DFT results

Ge (germanium), (As_Ge + B_Ge) complex, C_3v configuration in the 0 charge state, lattice constants fixed at measured values | r2SCAN | mean distance from B to 3 Ge neighbours (for the defect's B, 64-site cell, one k-point) 2.159 Å | net spin moment 0 μB